vdW-DF-cx run on Mg2Ag3In in P-3m1, (10-10) surface, 16.2 Å film (remark: doubtful: it includes the strain energy of another functional's geometry) finished: E_surf = 1.2 J m-2
PET-OMat-S (machine-learned potential) run on FePt5 intermetallic in P4/mmm, (110) face, t_film = 5.8 Å finished: E_surf = 2.0 J m-2
PBEsol run on Co2Pd3Ni4 intermetallic in C2/m, (110) face, t_film = 10.2 Å finished: E_surf = 2.4 J m-2
r2SCAN+D3(BJ) run on mercury sulfide HgS in P42/mnm, (110) face, t_film = 12.7 Å finished: E_surf = 0.4 J m-2
SevenNet-l3i5 (machine-learned potential) run on TaRh2Al intermetallic in I4/mmm, (100) face, t_film = 4.0 Å finished: E_surf = 2.0 J m-2
r2SCAN run on gallium aluminum nitride GaAlN2 in Pca21, (100) face, t_film = 8.2 Å finished: E_surf = 2.1 J m-2
r2SCAN run on SrAu2Cu in R-3m, (10-10) surface, 6.4 Å film finished: E_surf = 1.0 J m-2
PBEsol run on cadmium mercury telluride Cd3Hg2Te5 in Imm2, (100) face, t_film = 9.2 Å finished: E_surf = 0.2 J m-2
r2SCAN run on KAu3Sn3 in Pmmn, (010) surface, 11.5 Å film finished: E_surf = 0.6 J m-2
PBEsol run on TaNi2Ga in Fm-3m, (110) surface, 10.4 Å film finished: E_surf = 2.2 J m-2
r2SCAN run on Zr2AsN in P4/mmm, (110) surface, 5.0 Å film finished: E_surf = 0.0 J m-2
r2SCAN run on CoAg2Cu intermetallic in R3m, (11-20) face, t_film = 4.1 Å finished: E_surf = 1.3 J m-2
r2SCAN run on zirconium titanium silicide Zr2TiSi2 in P4/mbm, (100) face, t_film = 3.4 Å finished: E_surf = 2.5 J m-2
revTPSS run on MgCdS2 in Cm, (010) surface, 10.2 Å film (remark: doubtful: it includes the strain energy of another functional's geometry) finished: E_surf = 0.5 J m-2
PBEsol run on cesium aluminum selenide CsAlSe2 in C2/c, (100) face, t_film = 10.6 Å finished: E_surf = 0.2 J m-2
PET-OMat-S (machine-learned potential) run on Mn4Al3 intermetallic in I4/mmm, (001) face, t_film = 10.4 Å finished: E_surf = 0.9 J m-2
r2SCAN run on Ti5MoCu2 in I4/mmm, (100) surface, 11.1 Å film finished: E_surf = 2.0 J m-2
r2SCAN run on Mg5Ni in P4/mmm, (110) surface, 8.8 Å film finished: E_surf = 0.9 J m-2
HSE06 run on CaP3 in C2/m, (110) surface, 10.6 Å film (remark: doubtful: it includes the strain energy of another functional's geometry) finished: E_surf = 1.0 J m-2
HSE06 run on Pt3Ni intermetallic in I4/mmm, (100) face, t_film = 5.7 Å (remark: doubtful: it includes the strain energy of another functional's geometry) finished: E_surf = 1.9 J m-2
EAM (force field) run on Mo5Ag intermetallic in P2/m, (100) face, t_film = 5.3 Å finished: E_surf = 2.4 J m-2
LDA run on SrHN(001) in Cmcm, t_film = 16.3 Å (remark: doubtful: it includes the strain energy of another functional's geometry) finished: E_surf = 0.4 J m-2
LDA run on Ti5AlPb2 intermetallic in I4/mcm, (101) face, t_film = 11.6 Å (remark: doubtful: it includes the strain energy of another functional's geometry) finished: E_surf = 1.8 J m-2
PBEsol run on Gd2AgZn intermetallic in P4/mmm, (110) face, t_film = 5.1 Å finished: E_surf = 1.1 J m-2
MACE-MPA-0 (machine-learned potential) run on Ti3In2Se6 in C2/m, (010) surface, 16.0 Å film finished: E_surf = 0.5 J m-2
HISS run on NiAu5Cu6 intermetallic in Cmmm, (010) face, t_film = 5.8 Å (remark: doubtful: it includes the strain energy of another functional's geometry) finished: E_surf = 1.2 J m-2
PBEsol run on SrScHfPt2 intermetallic in I-4m2, (100) face, t_film = 9.1 Å finished: E_surf = 1.4 J m-2
PBEsol run on samarium sulfide Sm2S3 in Pnma, (001) face, t_film = 7.5 Å finished: E_surf = 0.6 J m-2
HSEsol run on GaAl4AsSb4 in Imm2, (100) surface, 6.4 Å film (remark: doubtful: it includes the strain energy of another functional's geometry) finished: E_surf = 0.7 J m-2
WC run on Sr2Rh intermetallic in Fm-3m, (311) face, t_film = 10.9 Å (remark: doubtful: it includes the strain energy of another functional's geometry) finished: E_surf = 0.6 J m-2
TM run on hafnium titanium molybdenum nitride Hf2TiMoN2 in Amm2, (010) face, t_film = 11.2 Å (remark: doubtful: it includes the strain energy of another functional's geometry) finished: E_surf = 2.9 J m-2
BEEF-vdW run on Sc3RhNi2Sn3 intermetallic in P-62m, (10-10) face, t_film = 6.3 Å (remark: doubtful: it includes the strain energy of another functional's geometry) finished: E_surf = 1.4 J m-2